DFT results

[r²SCAN] Zr/AlAs(110) interface: interface energy = -0.611 J/m²
[r²SCAN+rVV10] palmierite-type Ba3V2O8(01-12) on top of tetragonal CuGaSe2(110): work of separation = 0.764 J/m², shortest interatomic distance across the interface = 1.91 Å, dipole-induced potential shift at the interface = -2.22 eV
[r²SCAN+rVV10] rhombohedral LiRhO2(10-14) on top of monoclinic Ga2O3(100), lattice match 2: work of separation = 2.29 J/m², shortest interatomic distance across the interface = 1.98 Å, dipole-induced potential shift at the interface = -0.389 eV
[r²SCAN+rVV10 with HSE06 band edges] monoclinic Y2SiO5(20-1)/orthorhombic Ca3SiO(100) stack: hole barrier from the film into the substrate = -5.62 eV, electron barrier from the substrate into the film = 0.389 eV
[r²SCAN] monoclinic aluminum orthoniobate: G-modulus = 82 GPa, Young modulus = 216 GPa
[r²SCAN+rVV10] tetragonal ZnGa2S4(100) on top of tetragonal WO3(001): work of separation = 0.138 J/m², shortest interatomic distance across the interface = 1.60 Å, dipole-induced potential shift at the interface = -1.44 eV
[r²SCAN+rVV10 with HSE06 band edges] cubic Si(110)/trigonal GeO2(10-10) stack: hole barrier from the film into the substrate = 3.58 eV, electron barrier from the substrate into the film = -0.732 eV
[r²SCAN+rVV10 with HSE06 band edges] Pnma NiSi(011) on Pmn21 Cu2HgSiS4(110) (remark: this method failed a lab check: a barrier's change between two metals on one substrate): Φ_Bn = 0.555 eV, Φ_Bp = 1.09 eV
[r²SCAN+rVV10 with HSE06 band edges] Pm-3m Ni3Si(100) on Pm-3m KZnF3(100), fit 2 (remark: this method failed a lab check: a barrier's change between two metals on one substrate): Φ_Bn = 2.31 eV, Φ_Bp = 4.06 eV
[r²SCAN] HfPd on amorphous HfO2 (remark: a learned potential made the glass; this method failed a lab check: effective work function on HfO₂): effective metal work function = 3.55 eV
[r²SCAN] LaVN3 [P1, no. 1]: G-modulus = 69 GPa, Young modulus = 177 GPa
[r²SCAN+rVV10] hexagonal Cr2AlC(0001) on top of hexagonal BN(0001) (remark: this method failed a lab check: work of separation): work of separation = 0.966 J/m²
[r²SCAN+rVV10] Fm-3m Al(111) on Cmc21 Cs2S3(010), fit 4 (remark: this method failed a lab check: work of separation): work of separation = 0.355 J/m²
[r²SCAN+rVV10] trigonal La2O2S(01-11) on top of monoclinic BiVO4(11-1): work of separation = 0.635 J/m², shortest interatomic distance across the interface = 2.11 Å, dipole-induced potential shift at the interface = -0.157 eV
[r²SCAN+rVV10 with HSE06 band edges] tetragonal AlInAs2(100) [zincblende (110)]/tetragonal Cu2CdGeSe4(001) stack, lattice match 2: hole barrier from the film into the substrate = 0.188 eV, electron barrier from the substrate into the film = 0.758 eV
[r²SCAN] GaNbF6 [R-3, no. 148]: total magnetic moment per atom = 0.00 μB per atom